DFT results

crystal & system & functional & remark & isotropic ²⁷Al hyperfine coupling a [MHz] & axial ²⁷Al hyperfine coupling b (A∥ = a + 2b) [MHz] \\
\hline
2H-aluminum nitride & complex of a vacancy on the N sublattice and Al-site Sc (V$_\text{N}$–Sc$_\text{Al}$), charge -1, spin 1, about Cs symmetry, nucleus: Al with 3 N at 1.91 to 1.93 Å, 2.82 Å from the atom with the most spin & r2SCAN on HSE06 geometries & the isotropic part lacks core polarization & 127 & 9.22 \\
theta-alumina & complex of O-site N and O-site N (N$_\text{O}$–N$_\text{O}$), charge -1, spin 1/2, on the O site with 3 Al at a mean 1.79 Å and the O site with 3 Al at a mean 1.79 Å, about C2h symmetry, nucleus: Al with 1 N at 1.85 Å and 5 O at 1.90 to 2.05 Å, 1.85 Å from the atom with the most spin, mean of 2 alike & HSE06 & this charge is never the stable one; the isotropic part lacks core polarization & -20.1 & -0.69 \\